First-principles data

| Formula | Symmetry | Case | Theory | Remark | me* [m_0] |
|---|---|---|---|---|---|
| C2H8FN4O4P | Cc | uniaxially strained by -1% along [001] | rVV10 | doubtful | 3.33 |